First-principles data

NaLi2TaSSe3 (Cm) by DFT-r2SCAN → mean nearest-neighbour (NN) distance of lithium for a coordination number of 4 2.591 Å, mean nearest-neighbour (NN) distance of sodium for a coordination number of 4 2.931 Å
Na3Li2InO4 (sodium lithium indium oxide) (C2) by DFT-r2SCAN → mean nearest-neighbour (NN) distance of lithium for a coordination number of 4 2.178 Å, mean nearest-neighbour (NN) distance of sodium for a coordination number of 4 2.249 Å